DFT results

crystal; space group; system; experimental value; method; remark; result
PbGePAs; R3m; at 2 GPa; -; PET-MAD-S 1.6+D3(BJ) (machine-learned potential); -; volume 27.1 Å³/atom
Si₂SeCTe₅; P3m1; -; -; rVV10; -; volume 26.2 Å³/atom
Au4Cu5Sn3; P3m1; -; -; GGA-PBEsol; -; formation energy 0.02 eV/atom
CoFeMn₂; P4/mmm; -; -; GGA-PBEsol; -; "mean Fermi velocity 2.180 10⁵ m/s; spin polarisation near the Fermi level 77.03 %; largest spin moment on one atom 2.199 μB"
GaAlCu₂O₄; P3̄m1; biaxial ε∥ = -1%, (0001) plane; -; GGA-PBE; -; energy relative to the unstrained cell 2.607 meV/atom
PdPtCo2O4; C2/m; +2% uniaxial strain along [001]; -; GGA-PBE; -; volume 10.6 Å³/atom
Co2Bi3O7; Cmc21; -; -; r²SCAN; -; largest spin moment on one atom 2.370 μB
AgNb; P4/nmm; -; -; GGA-PBEsol; -; density of states within about 0.2 eV of the Fermi level 0.759 states/eV per atom
InGaS2; -; sheet; -; PBE+D3(BJ); doubtful; ionization potential 6.18 eV
InB5N6; Amm2; -; -; r²SCAN+rVV10; doubtful; electron effective mass 1.20 m_e
Ti₂LuKO₆; Amm2; -; -; GGA-PBE; -; formation energy -2.99 eV/atom
CrCsP₂Se₇; C2; -; -; HSEsol; -; computed band gap 2.06 eV
BiSbTe₃; -; sheet; -; LDA; -; ionization potential 5.29 eV
Ge₂Si₃C₃Sn₂; P3m1; -; -; rev-vdW-DF2; -; "lattice constant a 3.276 Å; lattice constant c 17.69 Å; density 5.080 g/cm³; mean distance to the nearest neighbour 2.125 Å"
ZrHfBa₂O₆; P4/mmm; -1.5% strain along the [110] axis, no transverse cell relaxation; -; GGA-PBEsol; -; static dielectric constant 50.5
GaPdLiF₆; P3̄1c; biaxial ε∥ = +2%, (0001) plane; -; GGA-PBEsol; -; "density of states within about 0.4 eV of the Fermi level 0.556 states/eV per atom; energy relative to the unstrained cell 2.521 meV/atom; mean in-plane stress, positive in tension 2.081 GPa"
CoRuAl2; P4/mmm; +1.5% uniaxial strain along [001]; -; GGA-PBEsol; -; lowest optical phonon at the zone centre (negative if imaginary) 180.7 cm⁻¹
Nb₂CaBaO₆; P4/mmm; uniaxially strained by +0.75% along [100]; -; r²SCAN; doubtful; density of states within about 0.2 eV of the Fermi level 0.252 states/eV per atom
Mg₂STe; P3m1; biaxial ε∥ = +2%, (112̄0) plane; -; GGA-PBEsol; -; volume 28.0 Å³/atom
V₄TaHf; R3̄m; biaxial ε∥ = -4.5%, (112̄0) plane; -; GGA-PBE; -; volume 15.3 Å³/atom
PbGeP₂; R3m; -; -; PBE+D3(BJ); -; formation energy 0.16 eV/atom
Al₅YN₆; P3m1; under biaxial strain of +4.5% in the (112̄0) plane, other dimensions fixed; -; PET-OMat-S+D3(BJ) (machine-learned potential); -; "energy relative to the unstrained cell 55.31 meV/atom; mean in-plane stress, positive in tension 15.80 GPa"
NiPtSi₂; P4mm; -; -; GGA-PBEsol; -; lowest optical phonon at the zone centre (negative if imaginary) 132.3 cm⁻¹
Mn₃YNaO₈; P3m1; -; -; PBE+U; -; volume 11.7 Å³/atom
ZnCdMg₂O₄; P4/mmm; pressurized to 12 GPa; -; GGA-PBEsol; doubtful: the gap is so narrow that the bands may be inverted; hole mass (harmonic mean over directions) 0.622 m_e
SmNiFeSn2; I-4m2; -; -; MACE-MPA-0 (machine-learned potential); without LO-TO splitting; highest zone-center phonon 197 cm-1
In₃PAs₂; P3m1; uniaxially strained by +2% along [0001]; -; GGA-PBE; -; "lattice constant a 4.303 Å; lattice constant c 10.80 Å; density 5.033 g/cm³; mean distance to the nearest neighbour 2.641 Å; shortest distance from As to its first shell of neighbours 2.665 Å; longest distance from As to its first shell of neighbours 2.708 Å"
ZrHfN₂; P4/mmm; -; -; GGA-PBE; -; formation energy -1.87 eV/atom
carborundum (SiC); P3m1; biaxial ε∥ = -0.75%, (0001) plane; unstrained SiC (hexagonal, P63mc): band gap = 3.0 eV (293 K); TASK; -; computed band gap 2.39 eV
Fe2Co2Ni; R3m; +1.5% uniaxial strain along [11-20], other dimensions held; -; SevenNet-l3i5 (machine-learned potential); -; "energy relative to the unstrained cell 2.625 meV/atom; uniaxial stress, positive in tension 4.865 GPa"
TiSnBa₂O₆; Amm2; -; -; PET-OMat-S (machine-learned potential); -; volume 14.2 Å³/atom
Cd3STe2; Cm; +1.2% biaxial strain in the (001) plane; -; r²SCAN; -; "lattice constant a 19.66 Å; lattice constant b 4.537 Å; lattice constant c 8.897 Å; density 5.377 g/cm³; mean distance to the nearest neighbour 2.678 Å; shortest distance from S to its first shell of neighbours 2.562 Å"